Calculated properties

Calculations on CeZnSiH (P3m1) with hybrid DFT (HSE06) yield a calculated band gap of 0.14 eV.
Calculations on Co8RhSe8 (Fm-3m) with hybrid DFT (HSE06) yield a calculated band gap of 0.00 eV.
Calculations on CaGa2Si2 (P-3m1) with hybrid DFT (HSE06) yield a calculated band gap of 0.00 eV.
With hybrid DFT (HSE06), we obtain for K2LiPu3O12 (R-3m) a calculated band gap of 2.44 eV.
With hybrid DFT (HSE06), we obtain for ordered BeTe0.75Se0.25 (P-4m2) a calculated band gap of 2.62 eV.
Calculations on KGdGeSe4 (P2_1) with hybrid DFT (HSE06) yield a calculated band gap of 2.56 eV.
Calculations on C14H12BrF3O2 (P2_1) with hybrid DFT (HSE06) yield a calculated band gap of 5.02 eV.
Calculations on Rb3Sc2NpS6 (C2/m) with hybrid DFT (HSE06) yield a calculated band gap of 1.77 eV.
Calculations on KNaCd3O4 (Cm) with DFT (r2SCAN) yield a calculated band gap of 0.83 eV.
Calculations on Li8Nb2O9 (P-1) with hybrid DFT (HSE06) yield a calculated band gap of 4.94 eV.
With hybrid DFT (HSE06), we obtain for KNaIrCl6 (P-31c) a calculated band gap of 1.38 eV.
Calculations on TlSeO2F (P2_1/m) with r2SCAN+rVV10 yield a calculated band gap of 2.97 eV.
Calculations on BaCmCl5 (C2/c) with hybrid DFT (HSE06) yield a calculated band gap of 5.41 eV.
With r2SCAN+U, we obtain for Ag7CrF12 (R-3) a calculated band gap of 0.00 eV.
With hybrid DFT (HSE06), we obtain for Rb2ZrAs2 (Ibam) a calculated band gap of 1.20 eV.
With DFT (r2SCAN), we obtain for bismuth oxide fluoride (Pnma) a calculated band gap of 3.67 eV. As measured, BiOF (matlockite (PbFCl) type, P4/nmm) has a band gap of 3.6 eV.
Calculations on Ta2PtTe7 (C2/m) with hybrid DFT (HSE06) yield a calculated band gap of 0.00 eV.
Calculations on Ti2GeC (R-3m) with hybrid DFT (HSE06) yield a calculated band gap of 0.00 eV. In experiments on Ti2GeC (P63/mmc), the band gap is 0 eV (a metal, no gap).
Calculations on Cs5AuBr4 (I4/mmm) with r2SCAN+rVV10 yield a calculated band gap of 2.97 eV.
With hybrid DFT (HSE06), we obtain for K5Mo4O14F (C2/c) a calculated band gap of 5.27 eV.
Calculations on 6H-perovskite Ba3TmRu2O9 with hybrid DFT (HSE06) (remark: 4f levels left out) yield a calculated band gap of 1.57 eV.
Calculations on WFe4Ru (F-43m) with DFT (r2SCAN) yield a calculated band gap of 0.00 eV.
Calculations on ordered W0.5Mo0.5TeSe (P3m1) with hybrid DFT (HSE06) yield a calculated band gap of 1.00 eV.
Calculations on TiTa (P21/m) with DFT (r2SCAN) yield a calculated band gap of 0.00 eV.